Within r²SCAN+rVV10, Ge(110), with one H on each top Ge atom, after replacing 2.2 H per nm² by Cl (1.36 nm² cell) is found to have a mean Bader charge before the modification (surface Ge bonded to 1 Cl of the added atoms) of 0.31 e, a mean Bader charge after the modification (surface Ge bonded to 1 Cl of the added atoms) of 0.45 e, a mean length of the intact back bonds to Ge before the modification (surface Ge bonded to 1 Cl of the added atoms) of 2.433 Å and a mean length of the intact back bonds to Ge after the modification (surface Ge bonded to 1 Cl of the added atoms) of 2.435 Å.
the (11̄02) surface of α-Al₂O₃ with 6.6 HBr per nm² adsorbed on the clean surface (1.22 nm² cell) was studied in r²SCAN+rVV10 (remark: a rebuilt layer, which a real surface needn't reach), where its mean Bader charge before the modification (surface Al bonded to 1 Br of the added atoms) equals 2.58 e, its mean Bader charge after the modification (surface Al bonded to 1 Br of the added atoms) equals 2.57 e, its mean length of the intact back bonds to O before the modification (surface Al bonded to 1 Br of the added atoms) equals 1.869 Å and its mean length of the intact back bonds to O after the modification (surface Al bonded to 1 Br of the added atoms) equals 1.936 Å.